Simulation summary

When the etch reaction PdCl2(s) + 2 NMe3(g) → PdCl2(NMe3)2(g) of bulk solid PdCl2 in Pnnm is calculated with rev-vdW-DF2//r²SCAN+rVV10 (remark: only r2SCAN+rVV10 has a lab check's verdict), the ΔE_overall per atom removed is -0.73 eV. We ran r²SCAN+rVV10 on the reaction Hf* + 4 Cl* + 3 CH3COOH(g) → Hf vacancy + HfCl(CH3COO)3(g) + 3 HCl(g) at a top Hf atom (originally bonded to 4 O and 3 Cl) on chlorinated m-HfO2(-111) with 9.2 Cl/nm² (1.31 nm² supercell) (remark: this method missed its lab check on which materials etch; includes the strain of a crowded layer; may include a rearrangement of the surface) and found that its ΔE_overall per atom removed is 1.05 eV.